Computed values

Task: estimate the hybrid DFT (HSE06) result for manganese iron boride (MnFe2B) in I-4.
Answer: computed E_gap 0.00 eV

Q: What does DFT (r2SCAN) give for a (10-10) slab of Fe-Co-Ni compound FeCoNi2 in P-3m1 (4.3 Å film)?
A: The computed E_gap is 0.00 eV.

Task: estimate the hybrid DFT (HSE06) result for the (010) surface of Mg3ZnO4 in Cm (8.2 Å film).
Answer: computed E_gap 4.14 eV

Task: estimate the hybrid DFT (HSE06) result for Ba4PI5(100) surface in C2/m (10.1 Å film).
Answer: computed E_gap 2.56 eV

Q: What does DFT (LDA) give for a 2D sheet of iron telluride (Fe2Te) in P-3m1 (1 layer)?
A: The computed E_gap is 0.00 eV.

Task: estimate the hybrid DFT (HSE06) result for CuScSrSSe2 in Cmcm.
Answer: computed E_gap 1.65 eV

Task: estimate the hybrid DFT (HSE06) result for Tl3PO4 in P6_3.
Answer: computed E_gap 3.57 eV

Q: What does hybrid DFT (HSE06) give for CrSbSe(001) surface in P2_13 (12.6 Å film)?
A: The computed E_gap is 0.58 eV.